DFT results

Compound & System & Method & Remark & Thermochemical threshold E_th(0 K) [eV] \\
\hline
gas-phase dissociative ionization e⁻ + GaMe3(NCMe) → GaMe2(NCMe) + CH3⁺ + 2 e⁻ & NCMe: acetonitrile & B2GP-PLYP-D3(BJ)//ωB97X-D3(BJ) & not checked against measurements & 13.05 \\